Computed values

When Hf substituting for Zr in ZrTe [P-6m2] (1 in 18) is calculated with r²SCAN, the ΔE_sub is 0.56 eV.

When Sc at the La position (Sc_{La}) in SrLaY2Co [P2/m] (1 in 6) is calculated with PBEsol, the ΔE_sub is 0.08 eV.

We ran MACE-MPA-0 (machine-learned potential) on Sb substituting for Se in chalcopyrite AgAlSe2 [I-42d] (1 in 16) and found that its ΔE_sub is 1.66 eV.

We ran PBEsol on Re at the Mn position (Re_{Mn}) (10-fold site) in MnRhBi3 [C2/m] (1 in 6) and found that its ΔE_sub is 1.65 eV.

When Al substituting for Ga (site 1 of 3) in Ba2Pd3Ga4Sn [C222] (1 in 12) is calculated with rev-vdW-DF2 (remark: doubtful: it includes the strain energy of another functional's geometry), the ΔE_sub is -0.06 eV.

We ran r²SCAN on Si substituting for Sn in TiNi2Sn [Fm-3m] (1 in 8) and found that its ΔE_sub is -1.01 eV.

When Au at the Pt position (Au_{Pt}) in Zr2Pt2AlBi [Fdd2] (1 in 8) is calculated with TM (remark: doubtful: it includes the strain energy of another functional's geometry), the ΔE_sub is 1.93 eV.

We ran PET-MAD-S 1.6 (machine-learned potential) on Cd at the Zn position (Cd_{Zn}) in W2Ir3Zn [P4/mmm] (1 in 4) and found that its ΔE_sub is 1.02 eV.

We ran r2SCAN+SOC on Zn at the Mg position (Zn_{Mg}) in Mg2TaPt3 [P4/mmm] (1 in 8) and found that its ΔE_sub is 0.42 eV.

We ran HSE06 on Hf at the Zr position (Hf_{Zr}) in Zr2Zn3In3 [Pmmm] (1 in 8) and found that its ΔE_sub is 0.55 eV.

When Hg at the B position (Hg_{B}) (site 4 of 4) in B3Si [C2/m] (1 in 48) is calculated with HSE06 (remark: doubtful: it includes the strain energy of another functional's geometry), the ΔE_sub is 6.44 eV.

We ran SOGGA11 on Ta at the Ti position (Ta_{Ti}) (site 1 of 3) in ordered Hf0.5Ti1.5CAs [P3m1] (1 in 12) and found that its ΔE_sub is 0.15 eV.